First-principles data

| Crystal | System | Functional | Remark | Shortest edge length of the pseudo-cubic unit cell [Å] | Intermediate axis length of the pseudocubic unit cell [Å] | Long-axis lattice parameter of the pseudocubic cell [Å] |
|---|---|---|---|---|---|---|
| Sc-doped polar orthorhombic ZrO2 (Pca2₁) with Sc on 6.25% of cation sites and charge-compensating vacancies on 1.56% of O sites | epitaxially strained to the (001) plane of the polar phase at +2% biaxial strain, in its own lowest-energy orientation, single Zr30Sc2O63 SQS | r2SCAN meta-GGA | not checked against measurements | 5.016 | 5.172 | 5.382 |
| gadolinium-doped HfO2, monoclinic P21/c polymorph, 6.25% cation-site substitution, 1.56% of O sites vacant as compensation | epitaxially strained to the (001) plane of the polar phase at +3% biaxial strain, in its own lowest-energy orientation, single Hf30Gd2O63 SQS | r2SCAN meta-GGA | not checked against measurements | 5.125 | 5.201 | 5.425 |
| monoclinic HfO2 (P21/c) alloyed with La and Nb at 6.25% and 6.25% of the metal sites, respectively | epitaxially strained to the (001) plane of the polar phase at -2% biaxial strain, in its own lowest-energy orientation, single Hf28La2Nb2O64 SQS | r2SCAN meta-GGA | not checked against measurements | 4.969 | 5.171 | 5.420 |
| tetragonal (P42/nmc) Hf0.5Zr0.5O2 with Be on 3.12% of the cation sites and compensating vacancies on 1.56% of the O sites | stress-free, one quasi-random Zr16Hf15BeO63 cell | r2SCAN meta-GGA | not checked against measurements | 5.078 | 5.081 | 5.211 |